DFT results

| crystal | symmetry | theory | energy released on reaction with solid Cu [eV per Cu atom] | first-step mass gain due to Cu uptake [%] |
|---|---|---|---|---|
| monoclinic HfTa₃N₆ (hafnium tantalum nitride) | P2₁/m, No. 11 | r2SCAN | 0.00 | 0.0 |